tetragonal GeS$_2$ (space group I$\bar{4}$2d) ((100)-plane biaxial strain: +2%) was studied in HSE (remark: doubtful), where its hole effective mass (harmonic mean over directions) equals 0.697 m_0.
trigonal RbMnVF$_6$ (space group P312) (constrained to the KMnVF$_6$ lattice) was studied in HSE, where its highest spin moment of any atom equals 4.637 μB.
Within PET-MAD-S 1.6 (machine-learned potential), rhombohedral FrK$_2$Ag$_3$Sb$_2$ (space group R$\bar{3}$m) is found to have a frequency of the lowest Γ-point optical mode (negative values denote imaginary frequencies) of 39.01 cm-1.
cubic PdSe$_2$ (shear strain of +3.6% between the [110] and [001] directions) was studied in r²SCAN, where its nearest-neighbor distance averaged over all atoms equals 2.462 Å, its smallest first-neighbour distance of palladium equals 2.591 Å and its maximum distance from Pd to its first-shell neighbors equals 2.646 Å.
orthorhombic CsRbLi$_2$Br$_4$ (space group Imm2) (shear strain of +2.4% between the [100] and [010] directions) was studied in vdW-DF-C09, where its strain-induced change in total energy equals 0.240 meV per atom and its τ equals 0.103 GPa.
cubic Ti$_2$MnFe (space group Fm$\bar{3}$m) was studied in PBEsol+DMFT, where its highest long-lived on-site d-electron moment in the paramagnetic (PM) phase equals 0.341 μB, its max. instantaneous d moment equals 1.876 μB and its effective mass enhancement equals 1.361.
Within SevenNet-l3i5 (machine-learned potential), tetragonal MgGa$_2$Te$_4$ (space group I422) (under 4 GPa) is found to have a V/N of 27.0 Å³ per atom.
orthorhombic TiCo$_6$Pt$_5$ (space group Cmmm) was studied in GGA-PBEsol, where its average DOS within approximately ±0.4 eV of the Fermi level equals 1.177 states/eV per atom, its spin polarization near the Fermi level equals -50.53 %, its arithmetic mean of the Voigt and Reuss shear moduli equals 117.9 GPa, its E$_{VRH}$ equals 304.1 GPa, its highest spin moment of any atom equals 1.533 μB and its Poisson's ratio ν$_H$ in the Hill approximation equals 0.290.
Within GGA-PBEsol, trigonal Li$_2$SrSe$_2$ (space group P$\bar{3}$m1) is found to have a bulk modulus of 39 GPa.
monoclinic CsCrSb$_2$S$_7$ (space group C2) (up-up-down magnetic order) was studied in HSE (remark: doubtful: the step to a band edge, which was taken from another method's bands, may not hold here), where its calculated bandgap energy equals 2.15 eV.
hexagonal NbMoC$_2$ (space group P$\bar{6}$m2) was studied in r²SCAN, where its average DOS within approximately ±0.4 eV of the Fermi level equals 0.499 states/eV per atom and its relative energy vs. P$\bar{6}$2m ordering equals -11.47 meV per atom.
Within HSE, rhombohedral KBa$_2$O$_6$I (space group R$\bar{3}$) (-0.8% [11$\bar{2}$0] uniaxial strain) is found to have a volumetric mass density of 5.450 g/cm^3 and a nearest-neighbor distance averaged over all atoms of 2.103 Å.
Within BLYP, tetragonal InMn$_2$Rh$_3$ (space group P4/mmm) (+0.8% [001] uniaxial strain) is found to have an average DOS within approximately ±0.2 eV of the Fermi level of 0.633 states/eV per atom, a spin polarization near the Fermi level of 71.23 % and a highest spin moment of any atom of 3.411 μB.
Within MACE-MPA-0 (machine-learned potential), AgSnCl3 (space group P1) is found to have a bulk modulus of 11 GPa.
Within MS-PBEl, orthorhombic PtCo$_2$PdNi$_4$ (space group Pmmm) (-0.5% [100] uniaxial strain) is found to have a calculated bandgap energy of 0.00 eV.
Al5PAs4 (space group R-3m) (+2.4% uniaxial strain along [0001]) was studied in r²SCAN, where its lattice parameter along the a axis equals 3.654 Å, its lattice parameter c equals 46.56 Å, its volumetric mass density equals 4.308 g/cm^3, its nearest-neighbor distance averaged over all atoms equals 2.602 Å, its smallest first-neighbour distance of arsenic equals 2.618 Å and its maximum distance from As to its first-shell neighbors equals 2.658 Å.